We ran r²SCAN on Sc6IrZn3 (P21/m) and found that its electric field gradient Vzz at Ir is -12.0 ×10²¹ V/m², its iridium electric field gradient (EFG) asymmetry parameter is 0.38, its magnitude of the Ir quadrupole coupling constant is 237 MHz and its max. NQR freq. (Ir) is 121 MHz.

When FePS (P21/c) is calculated with HSE06 + spin-orbit coupling, the undoped thermopower at 600 K with ∇T along the direction of best electrical conduction is 732 μV/K, the undoped thermopower at 900 K with ∇T along the direction of best electrical conduction is 427 μV/K, the intrinsic S at T = 600 K along the principal axis with the second-largest σ is -45 μV/K, the intrinsic S at T = 900 K along the principal axis with the second-largest σ is -115 μV/K, the Seebeck coefficient S of the undoped material at 600 K along the principal axis of lowest conductivity is 796 μV/K and the Seebeck coefficient S of the undoped material at 900 K along the principal axis of lowest conductivity is 497 μV/K.

When the 193Ir Mössbauer spectrum of La8RuIr2Pd (P2/m) is calculated with r²SCAN, the quadrupole splitting ΔEQ of Ir is -2.65 mm/s, the electric field gradient Vzz at Ir is -15.0 ×10²¹ V/m² and the iridium electric field gradient (EFG) asymmetry parameter is 0.95.

We ran r²SCAN on SrMg9Au2 (I41/amd) and found that its electric field gradient Vzz at Au is 8.96 ×10²¹ V/m² and its gold electric field gradient (EFG) asymmetry parameter is 0.63.